Computed values

crystal; symmetry; theory; density of states N(E) averaged over approximately EF ± 0.2 eV [states/eV per atom]; average vF [10⁵ m/s]
HfTiN2; P4/mmm; DFT (PBEsol); 0.381; 7.807